NaCaTlPb (F-43m); DFT (r2SCAN); absorptive part of the interband relative permittivity at 3 eV 2.5; absorptive part of the interband relative permittivity at 5 eV 2.9
orthorhombic RbTeF5 (Pnma); DFT (r2SCAN); electron effective mass along [100] 1.1 mₑ; electron effective mass along the b axis 1.2 mₑ; effective electron mass in the c direction 3.1 mₑ
MnCu6Ga (P-6m2); DFT (r2SCAN); Fermi-level DOS projected onto Mn 3d orbitals (per eV per Mn atom) 0.37; Fermi-level DOS projected onto Cu 3d orbitals (per eV per Cu atom) 0.076; Fermi-level DOS projected onto Ga 4s orbitals (per eV per Ga atom) 0.085; Fermi-level DOS projected onto Ga 4p orbitals (per eV per Ga atom) 0.29
tetragonal KGdTe4 (P4/nbm); r2SCAN+rVV10 shifted to the HSE06 gap; long-wavelength refractive index 3.10; optical dielectric constant 9.64; real part of the complex refractive index at 589 nm 4.03; optical anisotropy Δn in the long-wavelength limit 0.954; refractive-index anisotropy at 589 nm 2.091; direct absorption edge (α = 1 μm⁻¹) 1.70 eV
triclinic MgGa8Al2 (P-1); DFT (r2SCAN); shear elastic modulus 12.9 GPa; E 35.9 GPa; Poisson's ratio 0.39; ρ 5.47 g/cm^3; bulk modulus under hydrostatic loading 55.7 GPa; elastic anisotropy index Aᵁ 0.90
orthorhombic Tl3At2Br (Immm); r2SCAN shifted to the HSE06 gap + SOC; refractive index along the a axis at 589 nm 3.40; refractive index at 589 nm for light polarized along b 3.36; refractive index along the c axis at 589 nm 3.28
orthorhombic strontium titanate (Imma); hybrid DFT (HSE06); calculated energy band gap 3.4 eV [measured: SrTiO3 (perovskite): band gap 3.2 eV (approximate value)]
SrMg3Ag2 (P6/mmm); DFT (r2SCAN); density of electronic states at εF 0.44 per eV per atom